Computed values

formula  system  method  Ga-N Wiberg bond order (bond to the leaving group)  intrinsic atomic orbital charge on the central Ga [e]  intrinsic atomic orbital charge on the leaving N [e]
the intermediate in the aqueous cleavage of the Ga-N bond of Ga(OH)F(H2O)-NHGa(OH)2(H2O) (a cluster model of GaN) by HF with H3O⁺  3 further explicit waters, etchant at 1 mol/L, its parts already together, a path on which the metal first binds the new group; at this point: with the bond whole and a new group other than water on the metal  ωB97M-V/SMD//B3LYP-D4  0.54  1.43  -0.95